Within r²SCAN+D3(BJ), tungsten tin sulfide (WSnS4) in C2/m is found to have a lattice parameter a of 24.58 Å, a cell length b of 3.363 Å, a lattice parameter c of 6.237 Å, a density of 5.714 g/cc, a mean distance to the closest neighbouring atom of 2.438 Å and a conventional unit-cell parameter β of 103.8 deg.
Within SG4, a (0 0 1)-oriented MgLiCl2Br surface in P21/m (9.0 Å thin film) is found to have an electron affinity (EA) of 2.9 eV.
lithium strontium antimonide (LiSrSb) in P4/nmm was studied in HSE, where its bulk modulus K equals 35 GPa.
barium strontium bismuth fluoride (BaSrBiF2) in I4mm was studied in HSE, where its calculated band gap equals 0.0 eV.
A (100) film of Rb2NbO3F (about 10 Å thick, with Na for the outermost Rb) was studied in HSE, where its calculated band gap equals 2.4 eV.
The (1 0 0) surface of Ni2CuIn intermetallic in I4/mmm (7.7 Å thin film) was studied in r²SCAN, where its E_vac − EF equals 4.5 eV.
A neutral Th vacancy in KThCuS3 in Cmcm (36-atom cell, from the pure elements) was studied in r²SCAN, where its formation energy equals 10.3 eV.
Within LDA, the (1 1 0) surface of TiNbMnRu intermetallic in F-43m (4.3 Å thin film) is found to have a density of states within about 0.2 eV of the Fermi energy of 1.310 states/eV per atom, a spin polarization around the Fermi energy of -22.35 % and a maximum local spin moment of 2.306 μ_B.
Within PET-OMAD-S (machine-learned potential), the (0 1 0) surface of cesium palladium chloride (CsPdCl3) in Ibam (13.6 Å thin film) is found to have a surface energy per unit area of 0.1 J/m2.
The Bi_{Sb} defect (site 4 of 7) in Al3In5PSb7 in Pm (sublattice concentration 1/14) was studied in r²SCAN, where its calculated E_LUMO − E_HOMO equals 0.190 eV.
Within HSE, sodium mercury fluoride (Na2HgF4) in C2/m is found to have a mean atomic volume of 15 Å^3/atom.
The (1 0 1) surface of W5RuIr4 intermetallic in P4/mmm (10.9 Å thin film) was studied in GGA-PBEsol, where its density of states within about 0.2 eV of the Fermi energy equals 0.804 states/eV per atom.
Within r²SCAN, the neutral B_{i} defect in Mn in Cmcm (24-atom cell, chemical potentials of the pure elements) is found to have a formation energy of 0.5 eV.
manganese zinc fluoride (MnZnF4) in P21/c was studied in MACE-MPA-0 (machine-learned potential) (remark: not the ground state), where its mean atomic volume equals 13 Å^3/atom.
yttrium scandium carbide (YSc5C2) in C2/m was studied in PET-OMAD-S (machine-learned potential), where its shear modulus (VRH average) equals 41.41 GPa, its E_Hill equals 102.8 GPa, its maximum phonon frequency at Γ (simulation cell) equals 515.3 cm^-1, its enthalpy of mixing ΔH_mix from the Immm end members Y3C and Sc3C equals 21.92 meV atom⁻¹, its Voigt-Reuss-Hill Poisson ratio ν_VRH equals 0.241 and its longitudinal wave velocity of the polycrystalline aggregate equals 5.847 km s⁻¹.
C49-TiSi2 was studied in HSE, where its density of states within about 0.4 eV of the Fermi energy equals 0.210 states/eV per atom.
H substituting for N in Co3N in P6322 (1 in 6) was studied in MS1, where its density of states within about 0.4 eV of the Fermi energy equals 0.500 states/eV per atom, its spin polarization around the Fermi energy equals -22.73 %, its total spin moment per cell equals 23.94 μ_B and its maximum local spin moment equals 1.598 μ_B.
Within GGA-PBEsol, the In_{Sb} defect in hafnium zinc antimonide (Hf5ZnSb3) in P63/mcm (doped with 8.33% indium) is found to have a density of states within about 0.4 eV of the Fermi energy of 0.487 states/eV per atom.
Within r²SCAN, the Na_{Hf} defect (13-fold site) in Hf3TaRu2 intermetallic in P4/mmm (sublattice concentration 1/12) is found to have a density of states within about 0.4 eV of the Fermi energy of 0.584 states/eV per atom.
The (100) surface of YRh2As2 in P4/nmm (6.2 Å film) was studied in r²SCAN, where its mean distance to the closest neighbouring atom equals 2.532 Å, its geometric slab thickness excluding atomic radii equals 5.001 Å and its shortest interatomic distance equals 2.330 Å.
Within r²SCAN, the Au_{Al} defect in AlTi2C MAX phase in P63/mmc (sublattice concentration 1/8) is found to have a lattice parameter a of 3.051 Å, a lattice parameter c of 13.77 Å, an average distance from the impurity site to the 12 nearest atoms of 2.974 Å and a ΔV/V (per-atom volumes) of 0.106 %.
Within r²SCAN+D3(BJ), PtSn2S3Se3 in P3m1 is found to have a lattice parameter a of 3.703 Å and a lattice parameter c of 17.45 Å.
gadolinium cobalt boride (GdCo2B2) in I4/mmm was studied in GGA-PBEsol, where its density of states within about 0.2 eV of the Fermi energy equals 0.357 states/eV per atom, its spin polarization around the Fermi energy equals 2.05 % and its maximum local spin moment equals 6.982 μ_B.
Within MS0, the neutral Ga_{Pt} defect in BaPtGa3 intermetallic in I4mm (supercell size: 25 atoms) is found to have a density of states within about 0.4 eV of the Fermi energy of 0.458 states/eV per atom.